First-principles data

gas-phase ligand-exchange TS for GaH₂(CH₃) + SiH₄ → GaH₃ + SiH₃CH₃, along the singlet reaction coordinate; ωB97X-D3(BJ); bond-breaking Ga···C distance: 2.13 Å; Ga–C Mayer BO (bond being broken): 0.56; bond-breaking Si···H distance: 1.72 Å; Si–H Mayer BO (bond being broken): 0.42; incipient Ga–H bond distance: 1.66 Å; Mayer bond order of the forming Ga-H bond: 0.48